Compound  Case  Method  Remark  s-electron gain inside the atomic sphere vs. the same atom with no defect
amorphous InGaZnO_x (In/Ga/Zn molar ratio 5/1/6)  In atom (with a share of the trapped electrons; neighbours O at 2.14, 2.19, 2.23 and 2.35 Å; nearest metal Zn at 2.53 Å; 2.51 Å from the defect) at interstitial H (charge -1; as a hydroxyl; nearest metals Zn at 2.3 Å, Zn at 2.4 Å, Zn at 2.5 Å, In at 2.5 Å and Zn at 2.8 Å)  r2SCAN  a learned potential made the glass; it may ionize in a larger cell; metals trap two of the electrons, and in HSE06 such forms are almost never as stable as charge +1  0.15
a-GaZnO (Ga:Zn = 1:1)  Ga atom (with a share of the trapped electrons; neighbours O at 1.85, 1.88 and 2.09 Å; nearest metal Ga at 2.52 Å; 1.67 Å from the defect) at an O vacancy holding one H (charge -1; as H on metal; the missing O was bonded to 2 Ga and 1 Zn; nearest metals Ga at 1.2 Å, Ga at 1.7 Å, Zn at 2.7 Å, Ga at 3.5 Å and Zn at 3.6 Å)  r2SCAN  a learned potential made the glass; metals trap two of the electrons  0.11
amorphous InGaZnO_x (In/Ga/Zn molar ratio 1/4/1)  Zn atom (with a share of the trapped electrons; neighbours O at 1.96, 1.99 and 2.04 Å; nearest metal Ga at 2.39 Å; 4.61 Å from the defect) at an O vacancy holding one H (charge -1; as H on metal; the missing O was bonded to 1 In, 1 Ga and 2 Zn; nearest metals Zn at 1.9 Å, Zn at 2.0 Å, Ga at 2.2 Å, In at 2.2 Å and Ga at 3.4 Å)  r2SCAN  a learned potential made the glass; metals trap two of the electrons, and in HSE06 such forms are almost never as stable as charge +1; includes a lasting rearrangement of the glass  0.05
amorphous InGaZnO_x (In/Ga/Zn molar ratio 5/1/3)  In atom (with a share of the trapped electrons; neighbours O at 2.14, 2.19, 2.24 and 2.25 Å; nearest metal In at 2.91 Å; 2.26 Å from the defect) at an O vacancy holding one H (charge -1; as H on metal; the missing O was bonded to 2 In and 2 Zn; nearest metals Zn at 1.7 Å, Zn at 2.0 Å, In at 2.3 Å, In at 2.4 Å and Ga at 3.5 Å)  r2SCAN  a learned potential made the glass; it may ionize in a larger cell; metals trap two of the electrons, and in HSE06 such forms are almost never as stable as charge +1  0.11
amorphous Ga-Zn oxide (Ga:Zn = 1:2)  Zn atom (with a share of the trapped electrons; neighbours O at 1.96, 2.04 and 2.10 Å; nearest metal Ga at 2.44 Å; 3.69 Å from the defect) at interstitial H (charge -1; as a hydroxyl; nearest metals Ga at 2.4 Å, Zn at 2.5 Å, Zn at 2.5 Å, Zn at 2.7 Å and Zn at 2.7 Å)  r2SCAN  a learned potential made the glass; metals trap two of the electrons, and in HSE06 such forms are almost never as stable as charge +1; includes a lasting rearrangement of the glass  0.07
a-InGaO (In:Ga = 1:2)  Ga atom (with a share of the trapped electrons; neighbours O at 1.84, 1.89 and 1.94 Å; nearest metal In at 2.55 Å; 1.39 Å from the defect) at an O vacancy (charge 0; the missing O was bonded to 2 In and 1 Ga; nearest metals Ga at 1.4 Å, In at 2.1 Å, In at 2.5 Å, Ga at 2.9 Å and Ga at 3.3 Å)  r2SCAN  a learned potential made the glass  0.14
a-InZnO (In:Zn = 1:1)  In atom (with a share of the trapped electrons; neighbours O at 2.08, 2.14, 2.31 and 2.39 Å; nearest metal Zn at 2.51 Å; 3.5 Å from the defect) at interstitial H (charge -1; as a hydroxyl; nearest metals Zn at 2.5 Å, In at 2.6 Å, In at 2.8 Å, Zn at 2.8 Å and In at 3.5 Å)  r2SCAN  a learned potential made the glass; it may ionize in a larger cell; metals trap two of the electrons, and in HSE06 such forms are almost never as stable as charge +1; includes a lasting rearrangement of the glass  0.16
amorphous InGaZnO_x (In/Ga/Zn molar ratio 2/1/1)  In atom (with a share of the trapped electrons; neighbours O at 2.09, 2.10, 2.21, 2.32 and 2.49 Å; nearest metal In at 2.89 Å; 4.07 Å from the defect) at interstitial H (charge -1; as a hydroxyl; nearest metals Zn at 2.6 Å, In at 2.7 Å, In at 3.0 Å, In at 3.1 Å and In at 3.1 Å)  r2SCAN  a learned potential made the glass; metals trap two of the electrons, and in HSE06 such forms are almost never as stable as charge +1; includes a lasting rearrangement of the glass  0.08